Computed values

clean Si(001)-2×1 with a single C atom immediately beneath the site, reaction Si2H6(g) → Si2H5* + H* (dissociative adsorption) at the two atoms of one dimer (bare Si and bare Si), periodic surface cell, 2.36 nm²; r2SCAN+rVV10; d(Si–Si) at the TS (bond formed): 2.96 Å; R(H-Si) in the transition-state geometry, new bond: 1.62 Å; transition-state interatomic distance of the Si–H bond broken in the reaction: 1.69 Å; lower bound on the imaginary frequency of the transition state: 119 cm⁻¹
clean Si(001)-2×1 with a single Ge atom immediately beneath the site, reaction Si2H6(g) → Si2H5* + H* (dissociative adsorption) at the two atoms of one dimer (bare Si and bare Si), periodic surface cell, 2.36 nm²; r2SCAN+rVV10; d(Si–Si) at the TS (bond formed): 2.93 Å; R(H-Si) in the transition-state geometry, new bond: 1.63 Å; transition-state interatomic distance of the Si–H bond broken in the reaction: 1.69 Å; lower bound on the imaginary frequency of the transition state: 138 cm⁻¹